{"formula": "Na2BiS2", "sg": "P-1, #2", "xc": "hybrid DFT (HSE06)", "calculated energy band gap [eV]": 1.79}
{"formula": "TbScBr3", "sg": "Pbam", "xc": "hybrid DFT (HSE06)", "remark": "4f levels left out", "calculated smallest valence-to-conduction band separation at the same k-point [eV]": 1.20}
{"formula": "Y4Zr4N7", "sg": "P2/m, #10", "xc": "DFT (r2SCAN)", "V/N [Å^3/atom]": 14.2}
{"formula": "AlVN2", "sg": "P63/mmc, #194", "xc": "a fit to the RPA's screening (on r2SCAN's bands)", "inverse screening length μ [Å⁻¹]": 1.53}
{"formula": "Ta14Te7Se19", "sg": "R3, #146", "xc": "r2SCAN+rVV10", "V/N [Å^3/atom]": 22.6}
{"formula": "CuBS2", "sg": "Pca21, #29", "xc": "r2SCAN+rVV10", "density [g cm⁻³]": 4.12, "decomposition energy (negative if stable) [meV per atom]": -20, "cohesive energy E_c [eV per atom]": 4.61}
{"formula": "HfTaN2", "sg": "P63/mmc, #194", "case": "(10-13) facet", "xc": "DFT (r2SCAN)", "vacuum work function [eV]": 3.14}
{"formula": "Mg2TiO4", "sg": "P4122", "case": "(110) surface", "xc": "DFT (r2SCAN)", "E_surf [J/m^2]": 1.24}
{"formula": "NdMn6Ge6", "sg": "P6/mmm", "xc": "DFT (r2SCAN)", "V/N [Å^3/atom]": 14.9}
{"formula": "Ta11W5Sn", "sg": "P4/nmm", "case": "(001) surface", "xc": "r2SCAN+rVV10", "vacuum work function [eV]": 4.46}
{"formula": "VW8O25", "sg": "P-1, #2", "xc": "DFT (r2SCAN)", "V/N [Å^3/atom]": 13.7}
{"formula": "ZnInGa2As3Te", "sg": "Cmc21, #36", "xc": "DFT (r2SCAN)", "calculated energy band gap [eV]": 0.74}
{"formula": "Zr3Ti2Si3", "sg": "P63/mcm, #193", "xc": "DFT (r2SCAN)", "V/N [Å^3/atom]": 17.5}
{"formula": "Dy2NiSn6", "sg": "Cmmm, #65", "xc": "DFT (r2SCAN)", "shear modulus G [GPa]": 44, "Young's modulus [GPa]": 109}
{"formula": "Ca19Pb3HgSn6As8Se16", "sg": "R-3m", "xc": "r2SCAN+rVV10", "calculated energy band gap [eV]": 1.00}
{"formula": "Zr3Te2", "sg": "I4/mmm, #139", "xc": "DFT (r2SCAN)", "shear modulus G [GPa]": 29, "Young's modulus [GPa]": 70}
{"formula": "AgMgGaSe3", "sg": "Cm, #8", "xc": "r2SCAN+rVV10", "density [g cm⁻³]": 4.84, "decomposition energy (negative if stable) [meV per atom]": 37, "cohesive energy E_c [eV per atom]": 3.48}
{"formula": "Mg11Ni24VO36", "sg": "Cmmm, #65", "xc": "r2SCAN+U", "incompressibility [GPa]": 197}
{"formula": "LiBiO2(OH)2", "sg": "P21/c, #14", "xc": "r2SCAN+rVV10", "V/N [Å^3/atom]": 9.3}
{"formula": "CdNiGe2O6", "sg": "C2/c", "xc": "DFT (r2SCAN)", "density [g cm⁻³]": 5.87, "decomposition energy (negative if stable) [meV per atom]": 13, "cohesive energy E_c [eV per atom]": 4.66}
{"formula": "BaSr8CaSi4Se8", "sg": "P21/m, #11", "xc": "DFT (r2SCAN)", "density [g cm⁻³]": 4.07, "decomposition energy (negative if stable) [meV per atom]": 37, "cohesive energy E_c [eV per atom]": 4.42}
{"formula": "TaW2Pd", "sg": "P4/nmm", "case": "(001) surface", "xc": "RPBE", "RPBE E_ads(H2O, molecular) [eV]": -0.13}
{"formula": "Al4Zr3Ta3N12", "sg": "R-3m, #166", "xc": "DFT (r2SCAN)", "density [g cm⁻³]": 7.32, "decomposition energy (negative if stable) [meV per atom]": 172, "cohesive energy E_c [eV per atom]": 6.54, "density of states at the Fermi energy [per eV per atom]": 0.17}
{"formula": "CsBiTe2", "sg": "R-3m", "xc": "HSE06 with spin-orbit coupling", "calculated energy band gap [eV]": 0.78}